Calculated properties

initially clean Si(100)-p(2×2) buckled-dimer surface with Cl at a coverage of 10.2 × 10¹⁴ cm⁻², one impact of a neutral 25 eV Kr atom, impinging normally, impact parameters 1.55 Å (Cl, 0.7 Å below the top) and 1.81 Å (Cl, 1.9 Å below the top), slab 0 K | r²SCAN (remark: not checked against measurements; one trajectory, not a mean) | E(relaxed slab) + E(departed species at rest) − E(initial slab) − E(free projectile) 3.05 eV